Simulation summary

With RPBE on PBEsol geometries, we obtain for Ge on Pd's site at the 1/2⟨110⟩ edge dislocation in Pd in Fm-3m (Burgers vector 1/2⟨110⟩, line along ⟨112⟩, glide plane (111), one defect per 9.5 Å of line) (remark: the same calculation in r2SCAN missed its lab check in other metals) a defect–dislocation interaction energy, with attraction counted as positive of 0.30 eV.
Calculations on the gas-phase formation of VHCl3 and Al(CH3)2Cl from VCl4 and AlH(CH3)2 via ligand exchange with r²SCAN-D4//ωB97X-D3(BJ) (remark: not checked against measurements) yield a ΔrH(298 K) of -26.9 kJ/mol.